Relaxed structures from a DFT study of the etch step *Zr + *OH + HF(g) + H2O(g) → *Zr-F + H2O(g) + H2O(g) (HF turning OH into H2O, with H2O as the proton's relay) on hydroxylated monoclinic ZrO2(-111), with 2.3 terminal OH, 2.3 bridging OH and 2.3 H2O per nm²

They can include metastable forms, forms that only their symmetry keeps from distorting, and reference structures, such as a clean host or a free molecule. Many lattices were held, and may come from another functional. Learned potentials proposed many of the starting structures, and made any amorphous part.

A slab (1 F, 27 H, 85 O and 36 Zr atoms), relaxed in r2SCAN+rVV10 with the first 54 atoms held:
149
Lattice="11.9703 0 0 -4.9808 11.1149 0 0 0 27.5" pbc="T T F"
H 5.86 0.413 6.001
H 0.212 4.119 6
H 6.529 7.819 6
H 2.756 1.686 6.136
H 9.077 5.382 6.142
H 3.428 9.094 6.138
O 3.111 2.58 6.241
H 2.304 3.185 6.204
O -2.541 6.278 6.242
H 8.622 6.88 6.203
O 3.781 9.988 6.242
H 2.974 10.592 6.203
O 6.649 0.411 6.551
O 0.999 4.117 6.552
O 7.317 7.815 6.551
H 7.423 2.475 6.791
H 1.771 6.178 6.792
H -3.879 9.885 6.791
O 7.936 3.178 7.227
O 2.284 6.882 7.227
O -3.366 10.587 7.227
O 10.723 0.509 7.805
O 5.073 4.215 7.805
O -0.578 7.92 7.805
O 4.259 0.51 7.94
O -1.391 4.214 7.941
O 4.928 7.92 7.941
Zr 9.599 2.321 8.351
Zr 3.822 2.596 8.441
Zr 3.948 6.026 8.35
Zr -1.828 6.301 8.441
Zr -1.702 9.731 8.35
Zr 4.492 10.006 8.441
O 8.315 0.715 8.514
O 2.665 4.42 8.515
O -2.986 8.125 8.513
Zr 6.312 0.16 8.611
O 1.773 2 8.565
Zr 0.662 3.865 8.612
O 8.094 5.705 8.568
Zr 6.982 7.569 8.611
O 2.442 9.41 8.565
Zr 0.514 0.441 8.912
Zr 6.833 4.146 8.912
Zr 1.183 7.851 8.911
O 5.869 2.146 9.228
O 0.219 5.851 9.228
O 6.539 9.556 9.228
O -0.573 2.288 9.497
O 5.747 5.994 9.497
O 0.096 9.698 9.497
O 8.567 3.174 9.825
O 2.917 6.88 9.825
O -2.733 10.584 9.825
O 3.77 2.901 10.487
O -1.872 6.604 10.491
O 4.444 10.298 10.496
O 6.676 0.197 10.874
O 1.024 3.903 10.878
O 7.345 7.623 10.889
O 0.22 0.325 11.047
O 6.537 4.044 11.056
O 0.892 7.746 11.05
Zr 5.521 2.049 11.392
Zr -0.128 5.745 11.396
Zr 6.189 9.448 11.386
O 4.246 0.454 11.632
Zr -0.26 2.343 11.657
O -1.398 4.157 11.65
Zr 6.059 6.064 11.72
O 4.918 7.869 11.658
Zr 0.412 9.753 11.659
O 9.736 1.728 11.833
Zr 8.585 3.557 11.842
Zr -2.705 10.972 11.836
O 4.089 5.444 11.868
Zr 2.944 7.265 11.858
O -1.568 9.144 11.853
Zr 8.46 0.156 12.069
Zr 2.818 3.852 12.074
Zr -2.827 7.548 12.072
O 1.778 1.853 12.434
O 8.119 5.568 12.426
O 2.46 9.276 12.445
O 7.308 2 12.598
O 1.667 5.71 12.605
O -4 9.411 12.648
O 4.543 2.969 12.97
O -1.089 6.674 12.982
O 5.258 10.401 12.991
O -0.264 2.672 13.697
O 6.1 6.438 13.747
O 0.419 10.137 13.684
O 8.934 3.606 13.991
O -2.398 11.025 13.987
O 3.287 7.352 14.056
O 8.133 0.081 14.211
O 2.421 3.721 14.223
O -3.163 7.46 14.229
Zr 1.509 1.754 14.578
Zr 7.824 5.452 14.564
Zr 2.168 9.178 14.581
Zr 2.049 5.738 14.848
O 0.895 7.618 14.831
Zr -3.634 9.431 14.816
Zr 7.66 2.039 14.873
O 6.565 3.861 14.85
O 0.263 0.176 15.011
O 5.672 1.447 14.979
Zr 4.508 3.299 15.01
O 0.04 5.179 15.007
Zr -1.12 7.008 15.025
Zr 5.194 10.706 14.994
O 6.361 8.901 15.132
Zr -1.264 3.605 15.162
Zr -0.612 10.999 15.163
O 4.079 5.302 15.394
Zr 5.016 7.29 15.362
O 9.701 1.722 15.613
O -1.624 9.104 15.564
O 3.251 1.674 15.693
O -2.373 5.396 15.692
O 3.927 9.21 15.669
O 6.814 6.308 16.228
O 0.395 2.705 16.281
O 1.038 10.102 16.284
H 1.555 10.783 16.749
H 0.926 3.359 16.761
O 7.3 1.848 16.948
O 1.802 5.759 16.914
H 10.337 0.995 17.044
H 7.207 6.578 17.061
O -3.759 9.289 17.075
H 11.681 0.285 17.239
O 5.179 3.35 17.207
H 0.489 6.574 17.234
O -0.365 7.136 17.204
H -0.043 8.05 17.249
O 10.727 0.128 17.333
H 6.015 2.781 17.26
H 5.462 4.267 17.339
F 4.543 7.157 17.339
H 2.608 5.934 17.418
H 8.062 1.917 17.531
H -2.927 9.048 17.496
H 7.413 9.025 17.659
H 5.534 8.136 18.208
H 5.75 9.639 18.47
O 6.192 8.781 18.564

A slab (1 F, 27 H, 85 O and 36 Zr atoms), relaxed in r2SCAN+rVV10 with the first 54 atoms held:
149
Lattice="11.9703 0 0 -4.9808 11.1149 0 0 0 27.5" pbc="T T F"
H 5.86 0.413 6.001
H 0.212 4.119 6
H 6.529 7.819 6
H 2.756 1.686 6.136
H 9.077 5.382 6.142
H 3.428 9.094 6.138
O 3.111 2.58 6.241
H 2.304 3.185 6.204
O -2.541 6.278 6.242
H 8.622 6.88 6.203
O 3.781 9.988 6.242
H 2.974 10.592 6.203
O 6.649 0.411 6.551
O 0.999 4.117 6.552
O 7.317 7.815 6.551
H 7.423 2.475 6.791
H 1.771 6.178 6.792
H -3.879 9.885 6.791
O 7.936 3.178 7.227
O 2.284 6.882 7.227
O -3.366 10.587 7.227
O 10.723 0.509 7.805
O 5.073 4.215 7.805
O -0.578 7.92 7.805
O 4.259 0.51 7.94
O -1.391 4.214 7.941
O 4.928 7.92 7.941
Zr 9.599 2.321 8.351
Zr 3.822 2.596 8.441
Zr 3.948 6.026 8.35
Zr -1.828 6.301 8.441
Zr -1.702 9.731 8.35
Zr 4.492 10.006 8.441
O 8.315 0.715 8.514
O 2.665 4.42 8.515
O -2.986 8.125 8.513
Zr 6.312 0.16 8.611
O 1.773 2 8.565
Zr 0.662 3.865 8.612
O 8.094 5.705 8.568
Zr 6.982 7.569 8.611
O 2.442 9.41 8.565
Zr 0.514 0.441 8.912
Zr 6.833 4.146 8.912
Zr 1.183 7.851 8.911
O 5.869 2.146 9.228
O 0.219 5.851 9.228
O 6.539 9.556 9.228
O -0.573 2.288 9.497
O 5.747 5.994 9.497
O 0.096 9.698 9.497
O 8.567 3.174 9.825
O 2.917 6.88 9.825
O -2.733 10.584 9.825
O 3.766 2.889 10.488
O -1.877 6.591 10.497
O 4.439 10.284 10.495
O 6.672 0.193 10.877
O 1.022 3.904 10.879
O 7.342 7.621 10.892
O 0.22 0.323 11.046
O 0.89 7.742 11.048
O 6.538 4.044 11.053
Zr 5.52 2.049 11.393
Zr -0.13 5.746 11.402
Zr 6.185 9.446 11.391
O 4.251 0.454 11.656
Zr -0.258 2.338 11.656
O -1.394 4.158 11.674
Zr 6.057 6.059 11.72
O 4.917 7.867 11.676
Zr 0.409 9.748 11.66
O 9.732 1.728 11.819
Zr 8.586 3.559 11.839
O -1.577 9.144 11.829
Zr -2.704 10.973 11.836
O 4.082 5.441 11.853
Zr 2.943 7.26 11.858
Zr 8.464 0.15 12.066
Zr 2.817 3.848 12.074
Zr -2.825 7.545 12.077
O 1.779 1.851 12.437
O 8.118 5.566 12.433
O 2.448 9.266 12.452
O 7.309 2.002 12.593
O 1.664 5.709 12.614
O -3.996 9.408 12.647
O 4.554 2.993 12.967
O -1.071 6.716 12.989
O 5.263 10.415 12.985
O -0.274 2.624 13.695
O 6.079 6.397 13.747
O 0.378 10.058 13.699
O 8.919 3.601 13.99
O -2.404 11.022 13.988
O 3.252 7.33 14.06
O 8.109 0.064 14.19
O 2.425 3.707 14.218
O -3.17 7.441 14.235
Zr 1.497 1.743 14.593
Zr 7.811 5.443 14.576
Zr 2.154 9.168 14.592
Zr 7.657 2.019 14.841
Zr -3.641 9.424 14.796
O 5.651 1.439 14.921
O 6.565 3.849 14.897
O 0.011 5.153 14.904
Zr 2.03 5.715 14.852
O 0.261 0.166 15.039
Zr 4.501 3.287 15.011
Zr -1.118 7.002 15.042
O 0.9 7.594 15.012
Zr 5.191 10.73 15.005
Zr -1.273 3.574 15.148
O 6.36 8.873 15.093
Zr -0.615 10.98 15.175
O 4.056 5.296 15.436
Zr 5.009 7.289 15.355
O 9.702 1.679 15.574
O -1.668 9.102 15.589
O 3.921 9.206 15.635
O 3.252 1.663 15.705
O -2.382 5.378 15.716
O 6.792 6.296 16.249
O 0.403 2.753 16.274
O 1.105 10.204 16.272
H 1.579 10.999 16.602
H 0.934 3.465 16.677
O 7.286 1.678 16.909
O 1.699 5.452 16.916
H 7.211 6.796 16.957
O -3.926 9.302 17.1
O 5.206 3.316 17.221
H 6.004 2.708 17.265
H 5.555 4.217 17.314
H 0.404 6.286 17.255
O -0.506 6.753 17.262
F 4.547 7.267 17.341
O 5.694 10.703 17.337
H 8.083 1.7 17.448
H 2.496 5.566 17.449
H 7.237 9.806 17.367
H 10.771 0.525 17.56
H -3.175 9.558 17.648
H -1.119 6.12 17.654
H 4.912 10.296 17.872
H 4.027 8.599 18.143
H 2.96 9.696 18.09
O 3.793 9.481 18.53

A slab (1 F, 27 H, 85 O and 36 Zr atoms), relaxed in r2SCAN+rVV10 with the first 54 atoms held:
149
Lattice="11.9703 0 0 -4.9808 11.1149 0 0 0 27.5" pbc="T T F"
H 5.86 0.413 6.001
H 0.212 4.119 6
H 6.529 7.819 6
H 2.756 1.686 6.136
H 9.077 5.382 6.142
H 3.428 9.094 6.138
O 3.111 2.58 6.241
H 2.304 3.185 6.204
O -2.541 6.278 6.242
H 8.622 6.88 6.203
O 3.781 9.988 6.242
H 2.974 10.592 6.203
O 6.649 0.411 6.551
O 0.999 4.117 6.552
O 7.317 7.815 6.551
H 7.423 2.475 6.791
H 1.771 6.178 6.792
H -3.879 9.885 6.791
O 7.936 3.178 7.227
O 2.284 6.882 7.227
O -3.366 10.587 7.227
O 10.723 0.509 7.805
O 5.073 4.215 7.805
O -0.578 7.92 7.805
O 4.259 0.51 7.94
O -1.391 4.214 7.941
O 4.928 7.92 7.941
Zr 9.599 2.321 8.351
Zr 3.822 2.596 8.441
Zr 3.948 6.026 8.35
Zr -1.828 6.301 8.441
Zr -1.702 9.731 8.35
Zr 4.492 10.006 8.441
O 8.315 0.715 8.514
O 2.665 4.42 8.515
O -2.986 8.125 8.513
Zr 6.312 0.16 8.611
O 1.773 2 8.565
Zr 0.662 3.865 8.612
O 8.094 5.705 8.568
Zr 6.982 7.569 8.611
O 2.442 9.41 8.565
Zr 0.514 0.441 8.912
Zr 6.833 4.146 8.912
Zr 1.183 7.851 8.911
O 5.869 2.146 9.228
O 0.219 5.851 9.228
O 6.539 9.556 9.228
O -0.573 2.288 9.497
O 5.747 5.994 9.497
O 0.096 9.698 9.497
O 8.567 3.174 9.825
O 2.917 6.88 9.825
O -2.733 10.584 9.825
O 3.768 2.886 10.493
O -1.88 6.598 10.5
O 4.442 10.295 10.488
O 6.67 0.199 10.874
O 1.024 3.903 10.882
O 7.344 7.608 10.886
O 0.22 0.329 11.046
O 0.889 7.74 11.047
O 6.543 4.046 11.052
Zr 5.517 2.044 11.395
Zr -0.136 5.751 11.404
Zr 6.192 9.448 11.397
O 4.251 0.453 11.668
Zr -0.256 2.341 11.659
O -1.399 4.164 11.663
Zr 6.061 6.058 11.7
O 4.918 7.864 11.665
Zr 0.408 9.753 11.654
O 9.734 1.74 11.827
Zr 8.587 3.568 11.843
O 4.083 5.433 11.84
Zr 2.945 7.248 11.843
O -1.567 9.142 11.832
Zr -2.715 10.957 11.847
Zr 8.474 0.157 12.054
Zr 2.817 3.844 12.08
Zr -2.832 7.558 12.091
O 1.785 1.843 12.447
O 2.457 9.263 12.425
O 8.108 5.574 12.457
O 7.308 2.007 12.599
O 1.663 5.703 12.619
O -3.993 9.403 12.623
O 4.566 2.995 12.981
O -1.071 6.717 12.997
O 5.246 10.419 12.972
O -0.259 2.677 13.69
O 6.059 6.398 13.736
O 0.408 10.072 13.701
O 8.911 3.607 13.992
O 3.272 7.319 14.025
O -2.385 10.996 14.013
O 8.11 0.056 14.188
O 2.438 3.713 14.226
O -3.169 7.459 14.255
Zr 2.18 9.156 14.533
Zr 1.498 1.741 14.591
Zr 7.804 5.457 14.597
Zr 7.665 2.019 14.836
O 0.246 0.177 14.939
O 5.662 1.43 14.945
Zr 2.037 5.711 14.859
Zr -3.642 9.419 14.896
Zr 4.508 3.281 15.024
O 6.573 3.863 14.951
O 0.02 5.167 14.951
O 0.938 7.601 14.999
O 6.323 8.87 14.998
Zr 5.183 10.729 15.005
Zr -1.12 6.995 15.05
Zr -1.276 3.58 15.157
Zr -0.62 10.966 15.17
Zr 5.022 7.296 15.284
O 4.073 5.305 15.461
O 9.704 1.681 15.553
O -1.57 9.084 15.609
O 3.916 9.176 15.637
O 3.258 1.663 15.701
O -2.383 5.384 15.686
O 0.395 2.721 16.272
O 6.758 6.395 16.28
O 1.171 10.177 16.322
H 1.629 11.018 16.573
H 0.917 3.429 16.698
H 7.251 7.071 16.776
O 7.312 1.612 16.903
O 1.703 5.42 16.919
O -3.982 9.21 16.961
O 5.221 3.263 17.246
H 11.196 0.516 17.335
H 6.012 2.646 17.272
H 0.394 6.297 17.276
O -0.448 6.866 17.273
H 6.667 10.132 17.288
O 5.856 10.734 17.25
H 8.132 1.62 17.41
H 5.591 4.152 17.358
F 4.2 7.282 17.394
H 1.945 9.234 17.415
H 2.501 5.477 17.457
H -0.153 7.749 17.526
H -3.187 9.23 17.505
H 3.409 7.968 17.667
O 2.441 8.7 18.121
H 2.848 9.361 18.695

A slab (1 F, 27 H, 85 O and 36 Zr atoms), relaxed in r2SCAN+rVV10 with the first 54 atoms held:
149
Lattice="11.9703 0 0 -4.9808 11.1149 0 0 0 27.5" pbc="T T F"
H 5.86 0.413 6.001
H 0.212 4.119 6
H 6.529 7.819 6
H 2.756 1.686 6.136
H 9.077 5.382 6.142
H 3.428 9.094 6.138
O 3.111 2.58 6.241
H 2.304 3.185 6.204
O -2.541 6.278 6.242
H 8.622 6.88 6.203
O 3.781 9.988 6.242
H 2.974 10.592 6.203
O 6.649 0.411 6.551
O 0.999 4.117 6.552
O 7.317 7.815 6.551
H 7.423 2.475 6.791
H 1.771 6.178 6.792
H -3.879 9.885 6.791
O 7.936 3.178 7.227
O 2.284 6.882 7.227
O -3.366 10.587 7.227
O 10.723 0.509 7.805
O 5.073 4.215 7.805
O -0.578 7.92 7.805
O 4.259 0.51 7.94
O -1.391 4.214 7.941
O 4.928 7.92 7.941
Zr 9.599 2.321 8.351
Zr 3.822 2.596 8.441
Zr 3.948 6.026 8.35
Zr -1.828 6.301 8.441
Zr -1.702 9.731 8.35
Zr 4.492 10.006 8.441
O 8.315 0.715 8.514
O 2.665 4.42 8.515
O -2.986 8.125 8.513
Zr 6.312 0.16 8.611
O 1.773 2 8.565
Zr 0.662 3.865 8.612
O 8.094 5.705 8.568
Zr 6.982 7.569 8.611
O 2.442 9.41 8.565
Zr 0.514 0.441 8.912
Zr 6.833 4.146 8.912
Zr 1.183 7.851 8.911
O 5.869 2.146 9.228
O 0.219 5.851 9.228
O 6.539 9.556 9.228
O -0.573 2.288 9.497
O 5.747 5.994 9.497
O 0.096 9.698 9.497
O 8.567 3.174 9.825
O 2.917 6.88 9.825
O -2.733 10.584 9.825
O 3.766 2.88 10.494
O -1.882 6.594 10.5
O 4.442 10.292 10.492
O 6.669 0.198 10.876
O 1.023 3.901 10.883
O 7.342 7.61 10.886
O 0.221 0.329 11.046
O 0.888 7.739 11.046
O 6.542 4.044 11.051
Zr 5.518 2.043 11.396
Zr -0.137 5.751 11.404
Zr 6.19 9.448 11.402
O 4.251 0.453 11.678
Zr -0.255 2.34 11.661
O -1.397 4.164 11.673
Zr 6.061 6.054 11.693
O 4.919 7.864 11.672
Zr 0.406 9.752 11.654
O 9.732 1.74 11.82
Zr 8.588 3.567 11.844
O 4.081 5.431 11.833
Zr 2.945 7.246 11.841
O -1.569 9.145 11.828
Zr -2.716 10.959 11.849
Zr 8.475 0.157 12.059
Zr 2.817 3.84 12.081
Zr -2.832 7.559 12.089
O 2.455 9.261 12.425
O 1.782 1.842 12.457
O 8.107 5.573 12.454
O 7.309 2.005 12.6
O 1.664 5.702 12.617
O -3.993 9.404 12.624
O 4.571 3.001 12.981
O -1.068 6.729 12.992
O 5.252 10.431 12.981
O -0.273 2.647 13.695
O 6.05 6.374 13.731
O 0.402 10.063 13.703
O 8.905 3.608 13.992
O 3.268 7.315 14.019
O -2.405 10.994 14.02
O 8.103 0.048 14.19
O 2.443 3.714 14.223
O -3.17 7.45 14.25
Zr 2.18 9.154 14.531
Zr 1.484 1.741 14.612
Zr 7.805 5.45 14.597
Zr 7.663 2.015 14.834
O 5.655 1.428 14.938
O 0.009 5.17 14.916
Zr 2.028 5.708 14.85
O 6.319 8.847 14.947
Zr -3.649 9.409 14.893
O 0.244 0.163 15.028
Zr 4.506 3.28 15.024
O 6.571 3.86 14.961
Zr -1.124 6.991 15.047
O 0.94 7.597 15.016
Zr 5.192 10.737 15.02
Zr -1.275 3.573 15.166
Zr -0.629 10.967 15.164
Zr 5.024 7.283 15.262
O 9.695 1.675 15.536
O 4.063 5.315 15.485
O -1.574 9.083 15.606
O 3.907 9.167 15.645
O 3.258 1.667 15.697
O -2.383 5.379 15.688
O 0.42 2.773 16.245
O 6.754 6.402 16.276
O 1.16 10.187 16.325
H 1.629 11.021 16.58
H 0.935 3.498 16.657
H 7.257 7.098 16.738
O 7.312 1.598 16.898
O 1.677 5.335 16.9
O -3.992 9.088 16.948
O 5.223 3.255 17.248
H 6.009 2.632 17.271
H 0.36 6.226 17.269
O -0.45 6.834 17.271
H 6.65 9.975 17.286
O 5.736 10.407 17.276
H 8.132 1.602 17.405
H 5.602 4.14 17.355
H 2.47 5.356 17.446
H 1.787 9.189 17.364
F 4.227 7.362 17.466
H -0.08 7.694 17.51
H -3.197 9.122 17.49
H 5.14 9.697 17.548
H 3.342 7.898 17.661
O 2.185 8.501 18.012
H 2.253 8.929 18.872

A slab (1 F, 23 H, 83 O and 36 Zr atoms), relaxed in r2SCAN+rVV10 with the first 54 atoms held:
143
Lattice="11.9703 0 0 -4.9808 11.1149 0 0 0 27.5" pbc="T T F"
H 5.86 0.413 6.001
H 0.212 4.119 6
H 6.529 7.819 6
H 2.756 1.686 6.136
H 9.077 5.382 6.142
H 3.428 9.094 6.138
O 3.111 2.58 6.241
H 2.304 3.185 6.204
O -2.541 6.278 6.242
H 8.622 6.88 6.203
O 3.781 9.988 6.242
H 2.974 10.592 6.203
O 6.649 0.411 6.551
O 0.999 4.117 6.552
O 7.317 7.815 6.551
H 7.423 2.475 6.791
H 1.771 6.178 6.792
H -3.879 9.885 6.791
O 7.936 3.178 7.227
O 2.284 6.882 7.227
O -3.366 10.587 7.227
O 10.723 0.509 7.805
O 5.073 4.215 7.805
O -0.578 7.92 7.805
O 4.259 0.51 7.94
O -1.391 4.214 7.941
O 4.928 7.92 7.941
Zr 9.599 2.321 8.351
Zr 3.822 2.596 8.441
Zr 3.948 6.026 8.35
Zr -1.828 6.301 8.441
Zr -1.702 9.731 8.35
Zr 4.492 10.006 8.441
O 8.315 0.715 8.514
O 2.665 4.42 8.515
O -2.986 8.125 8.513
Zr 6.312 0.16 8.611
O 1.773 2 8.565
Zr 0.662 3.865 8.612
O 8.094 5.705 8.568
Zr 6.982 7.569 8.611
O 2.442 9.41 8.565
Zr 0.514 0.441 8.912
Zr 6.833 4.146 8.912
Zr 1.183 7.851 8.911
O 5.869 2.146 9.228
O 0.219 5.851 9.228
O 6.539 9.556 9.228
O -0.573 2.288 9.497
O 5.747 5.994 9.497
O 0.096 9.698 9.497
O 8.567 3.174 9.825
O 2.917 6.88 9.825
O -2.733 10.584 9.825
O 3.774 2.914 10.486
O -1.865 6.604 10.486
O 4.447 10.309 10.502
O 6.682 0.196 10.879
O 1.028 3.908 10.875
O 7.345 7.632 10.891
O 0.221 0.329 11.047
O 6.533 4.045 11.056
O 0.89 7.746 11.053
Zr 5.526 2.055 11.39
Zr -0.118 5.74 11.396
Zr 6.174 9.454 11.387
O 4.249 0.455 11.596
O -1.401 4.155 11.624
O 4.909 7.872 11.638
Zr -0.262 2.349 11.656
Zr 6.058 6.073 11.727
Zr 0.411 9.755 11.665
Zr 8.585 3.561 11.841
Zr -2.69 10.997 11.82
O 9.743 1.725 11.858
O 4.095 5.447 11.89
Zr 2.941 7.267 11.865
O -1.569 9.145 11.867
Zr 8.461 0.154 12.086
Zr 2.82 3.855 12.079
Zr -2.814 7.53 12.053
O 1.777 1.869 12.423
O 8.114 5.569 12.411
O 2.451 9.28 12.447
O 7.31 2 12.592
O 1.669 5.709 12.608
O -3.995 9.419 12.636
O 4.526 2.94 12.974
O -1.095 6.637 12.985
O 5.265 10.371 13.025
O -0.231 2.737 13.69
O 6.129 6.514 13.747
O 0.398 10.157 13.694
O 8.937 3.627 13.985
O -2.37 11.066 13.952
O 3.285 7.368 14.065
O 8.104 0.079 14.215
O 2.426 3.736 14.239
O -3.149 7.457 14.203
Zr 1.522 1.772 14.572
Zr 7.821 5.462 14.558
Zr 2.169 9.182 14.58
Zr -3.642 9.447 14.699
O 6.55 3.87 14.765
O 0.858 7.638 14.766
Zr 7.667 2.05 14.859
Zr 2.057 5.765 14.859
O 0.28 0.191 14.976
O 5.676 1.453 15.039
Zr 4.515 3.317 15.014
Zr -1.129 7.006 15.037
Zr 5.191 10.765 15.042
O 0.053 5.191 15.084
Zr -1.266 3.602 15.162
Zr -0.625 11.015 15.184
O 4.095 5.317 15.376
Zr 5.036 7.318 15.408
O 6.469 8.931 15.364
O 9.733 1.695 15.504
O -1.78 9.163 15.633
O 3.948 9.223 15.646
O 3.244 1.686 15.708
O -2.375 5.399 15.684
O 6.809 6.26 16.236
O 0.36 2.653 16.306
O 1.006 10.06 16.29
H 0.892 3.276 16.821
H 1.527 10.69 16.81
O 7.413 2.037 16.935
O 1.89 6.007 16.905
H 7.149 6.502 17.1
O 5.219 3.426 17.194
H 0.543 6.726 17.21
O -0.373 7.188 17.181
H 11.278 0.725 17.286
H 6.087 2.911 17.263
H 5.441 4.361 17.316
F 4.566 7.171 17.332
H -0.178 8.131 17.292
O 5.697 11.075 17.335
H 2.705 6.231 17.38
H 8.207 1.995 17.475
H 6.198 10.336 17.702

A slab (1 F, 27 H, 85 O and 36 Zr atoms), relaxed in r2SCAN+rVV10 with the first 54 atoms held:
149
Lattice="11.9703 0 0 -4.9808 11.1149 0 0 0 27.5" pbc="T T F"
H 5.86 0.413 6.001
H 0.212 4.119 6
H 6.529 7.819 6
H 2.756 1.686 6.136
H 9.077 5.382 6.142
H 3.428 9.094 6.138
O 3.111 2.58 6.241
H 2.304 3.185 6.204
O -2.541 6.278 6.242
H 8.622 6.88 6.203
O 3.781 9.988 6.242
H 2.974 10.592 6.203
O 6.649 0.411 6.551
O 0.999 4.117 6.552
O 7.317 7.815 6.551
H 7.423 2.475 6.791
H 1.771 6.178 6.792
H -3.879 9.885 6.791
O 7.936 3.178 7.227
O 2.284 6.882 7.227
O -3.366 10.587 7.227
O 10.723 0.509 7.805
O 5.073 4.215 7.805
O -0.578 7.92 7.805
O 4.259 0.51 7.94
O -1.391 4.214 7.941
O 4.928 7.92 7.941
Zr 9.599 2.321 8.351
Zr 3.822 2.596 8.441
Zr 3.948 6.026 8.35
Zr -1.828 6.301 8.441
Zr -1.702 9.731 8.35
Zr 4.492 10.006 8.441
O 8.315 0.715 8.514
O 2.665 4.42 8.515
O -2.986 8.125 8.513
Zr 6.312 0.16 8.611
O 1.773 2 8.565
Zr 0.662 3.865 8.612
O 8.094 5.705 8.568
Zr 6.982 7.569 8.611
O 2.442 9.41 8.565
Zr 0.514 0.441 8.912
Zr 6.833 4.146 8.912
Zr 1.183 7.851 8.911
O 5.869 2.146 9.228
O 0.219 5.851 9.228
O 6.539 9.556 9.228
O -0.573 2.288 9.497
O 5.747 5.994 9.497
O 0.096 9.698 9.497
O 8.567 3.174 9.825
O 2.917 6.88 9.825
O -2.733 10.584 9.825
O 3.772 2.891 10.492
O -1.875 6.604 10.5
O 4.44 10.303 10.494
O 6.676 0.195 10.878
O 1.024 3.915 10.878
O 7.344 7.608 10.881
O 0.219 0.333 11.047
O 6.542 4.04 11.048
O 0.894 7.741 11.052
Zr 5.521 2.042 11.397
Zr -0.136 5.75 11.405
Zr 6.186 9.452 11.4
O -1.403 4.164 11.649
O 4.254 0.456 11.667
Zr -0.257 2.347 11.656
Zr 6.064 6.051 11.66
O 4.915 7.868 11.663
Zr 0.416 9.753 11.664
O 9.739 1.734 11.846
Zr 8.59 3.555 11.846
O 4.079 5.447 11.84
O -1.563 9.144 11.842
Zr -2.71 10.968 11.843
Zr 2.934 7.263 11.855
Zr 8.469 0.143 12.083
Zr 2.82 3.857 12.076
Zr -2.827 7.557 12.085
O 1.782 1.864 12.434
O 8.111 5.564 12.448
O 2.456 9.267 12.463
O 7.312 1.994 12.61
O 1.649 5.703 12.644
O -3.987 9.405 12.609
O 4.572 3.012 12.975
O -1.072 6.701 13.008
O 5.237 10.412 12.984
O -0.239 2.733 13.686
O 6.072 6.405 13.686
O 0.419 10.079 13.698
O 8.917 3.605 14.001
O 3.233 7.317 14.021
O -2.394 11.039 13.991
O 8.12 0.042 14.245
O 2.472 3.744 14.226
O -3.185 7.45 14.243
Zr 1.504 1.754 14.58
Zr 7.824 5.459 14.589
Zr 2.159 9.16 14.624
O 0.243 0.19 14.916
O 5.663 1.48 14.927
Zr 7.674 2.026 14.862
O 6.572 3.895 14.938
Zr 2.012 5.716 14.888
O 6.331 8.883 14.948
Zr -3.629 9.442 14.852
Zr 4.519 3.301 15.019
Zr 5.185 10.708 15.032
O 0.022 5.187 15.063
Zr -1.143 7.022 15.06
O 0.923 7.58 15.096
Zr -1.271 3.567 15.176
Zr 5.048 7.289 15.16
Zr -0.605 10.998 15.16
O 4.089 5.39 15.538
O -1.581 9.113 15.498
O 9.722 1.682 15.563
O 3.266 1.693 15.692
O -2.391 5.379 15.695
O 3.935 9.102 15.699
O 0.407 2.691 16.267
O 6.726 6.444 16.269
O 1.077 10.189 16.262
H 0.985 3.399 16.631
H 7.241 7.164 16.683
H 1.583 10.904 16.694
O 7.306 1.741 16.92
O 1.881 5.012 16.92
O -3.963 9.128 16.907
O 5.222 3.329 17.236
O 5.922 10.725 17.233
H 11.288 0.497 17.302
H 6.008 2.696 17.278
H 5.619 4.211 17.305
H 2.776 4.945 17.276
O -1.039 7.151 17.335
H 6.711 10.099 17.273
H -3.165 9.064 17.444
H 8.09 1.717 17.478
H -0.393 7.761 17.73
H -0.914 6.315 17.829
H 0.914 5.086 18.004
O 0.19 5.235 18.741
H 0.168 4.465 19.315
H 0.628 6.64 19.283
F 0.797 7.588 19.352
